DFT results

Hf-O bond-breaking reaction in aqueous etching of Hf silicate by the F⁻ ion (cluster model Hf(OSiH3)2(OH)-OSiH3), 3 extra explicit H2O, [etchant] = 1 M, incoming ligand coordinates to the metal first | r2SCAN-D4/SMD//B3LYP-D4 (remark: this method missed its lab check; the metal has fewer neighbors than in many solids, so may react far more easily than its film; the metal may hold too few waters; ωB97M-V's barriers on metals are below measured ones; forms with a further bridge, which can be much lower, were left out) | Gibbs free energy barrier at 25 °C (largest rise from the reactants or any preceding minimum) 60.1 kJ/mol | log10 of the pseudo-first-order Eyring rate constant per bond in s⁻¹ at 25 °C and 1 mol/L etchant 2.3